Calculated properties

| Formula | Space group | System | Functional | Minimum F-Co distance [Å] |
|---|---|---|---|---|
| hexagonal cobalt | P63/mmc | F interstitial defect (F_{i}), ferromagnetic, another low site, F next to 4 Co, 1.49 Å from the nearest ideal Co site | RPBE | 1.91 |